Computed values

| Crystal | Symmetry | Functional | Static permittivity |
|---|---|---|---|
| LaInSeTe | R3m | DFT-PBEsol | 23.4 |
| Li2SnO3 (lithium metastannate) | Cmc2_1 | DFT-PBEsol | 7.9 |